Calculated properties

O⁻ formation from gaseous WOCl2 by electron-induced ion-pair dissociation, leaving WCl2⁺; r2SCAN-D4//ωB97X-D3(BJ) (remark: not checked against measurements; a ground state's spin is unsure); thermochemical threshold energy at 0 K 14.26 eV
gas-phase dissociative electron attachment e⁻ + TiCl3(NEtMe) → TiCl2(NEtMe) + Cl⁻; PBE0-D3(BJ)//ωB97X-D3(BJ) (remark: not checked against measurements); thermochemical threshold energy at 0 K 0.59 eV